harmonic transition-state theory on optB88-vdW//rev-vdW-DF2 predicts that CCC* → C2* + C* on Al/Ru-terminated RuAl(110) (remark: the same calculation in rev-vdW-DF2 missed its lab check on barriers) has a decadic logarithm of the forward rate coefficient in s⁻¹ at 200 °C of 2.7, a decadic logarithm of the forward rate coefficient in s⁻¹ at 300 °C of 4.6, a decadic logarithm of the forward rate coefficient in s⁻¹ at 400 °C of 5.8 and a 300 °C reverse rate constant per site at unit coverages, log10(k/s⁻¹) of 1.3.
HSE06 hybrid DFT predicts that the point defect Os_Si in α-quartz SiO₂ (charge +2, spin 1, about C2 symmetry, nucleus: O with 2 Si at 1.58 to 1.62 Å, 3.95 Å from the atom with the most spin, mean of 2 alike) (remark: the ground state is unsure) has an isotropic ¹⁷O hyperfine constant A_iso of -0.31 MHz, an anisotropic ¹⁷O hyperfine coupling constant b (A∥ = a + 2b) of -0.61 MHz, a quadrupolar coupling constant χ of oxygen-17 of -5.49 MHz, an electric field gradient asymmetry parameter of 0.28, a spin-up minus spin-down electron count in the atom's Voronoi cell of 0.005 electrons and a p-orbital spin population in the atom's PAW sphere of 0.005 electrons.
PBEsol ΔSCF on r2SCAN+rVV10 geometries gives a surface N atom (bonded to 3 H and Ga; donating an H bond to N, donating an H bond to O; 0.1 Å above the adsorbate-free surface's top heavy atom) beside reacted acetylacetone (enol) (split into C5H7O2 (with no bond to the surface) and H (on N)) on GaN(101̄0) with 1 ML of NH₂ on Ga and 1 ML of H on N (1 ML = one per top-layer atom of that element) (areal coverage of 1.01 per square nanometer) (remark: its lab check passed, but had no case like this; other products may be lower) a BE(N 1s) relative to E_vac of the surface prior to adsorption (single-line experimental calibration) of 403.97 eV and a nitrogen 1s core-electron binding energy shift (ΔCEBE) from the same level in the substrate of 2.73 eV.
r2SCAN meta-GGA predicts that the point defect Pt_Ga in CuAu-I ordered In₀.₅Ga₀.₅As (P4̄m2, No. 115) (ordered alloy, lowest-energy configuration for each charge state) (remark: not checked against measurements) has a minimum principal component of the elastic dipole tensor, charge state -1, Fermi level at the valence band maximum (positive for expansion) of -6.0 eV, a middle principal elastic dipole moment at charge -1, Fermi level at VBM (sign convention: positive expands the crystal) of 1.2 eV and a maximum principal elastic dipole, charge -1, EF − E_VBM = 0 (positive for expansion) of 1.2 eV.